First-principles data

Formula; Space group; System; Method; Remark; Result
4H-SiC; P63mc; Si on C's site next to vanadium (V, which isn't a vacancy) on Si's site, 4H polytype, charge +1, on the C site with 4 Si at 1.89 Å and the Si site with 4 C at 1.88 to 1.89 Å, atom: Si with 3 Si at 2.20 Å and 1 V at 2.29 Å, part of the defect; r²SCAN ΔSCF; "such values missed their lab check; the frozen core may make Si's shifts 10 to 20% too large"; "ΔE_B(Si 2p) relative to the perfect-crystal Si site average -2.47 eV; initial-state component of the Si 2p XPS chemical shift, referenced to the mean of all silicon sites in the defect-free crystal -1.94 eV; screening contribution to the Si 2p binding-energy shift vs. the silicon site average in the pristine crystal -0.53 eV"
SiO2 on the polar faces of 4H-SiC; -; "Si atom (bonded to 3 O at 1.63 to 1.64 Å and 1 Si at 2.41 Å; 1.4 Å from the defect's centre; 2.6 Å into the amorphous SiO2 from the interface at the Si face (0001) of 4H-SiC) at an O vacancy (charge 0; 2.7 Å into the amorphous SiO2 from the interface at the Si face (0001) of 4H-SiC) in a stack"; PBEsol ΔSCF on HSE06 geometries; "atoms' shifts narrowly missed their lab check; one small model of the interface; the frozen core made Si's shifts 12% too large in test molecules"; "E_B(Si 2p, with defect) − E_B(Si 2p, same atom without defect) -0.61 eV; contribution of initial-state effects to the silicon 2p XPS shift compared with the same atom without the defect -0.18 eV; final-state contribution to the Si 2p core-level shift relative to the same atom without the defect -0.43 eV"